First-principles data

GGA-PBEsol run on Mg3Hf3Pd2 (P4/mmm) finished: net magnetization = 0.00 μ_B/atom
r²SCAN run on SmNi4Ge (Cmmm) (remark: 4f moments left out) finished: net magnetization = 0.00 μ_B/atom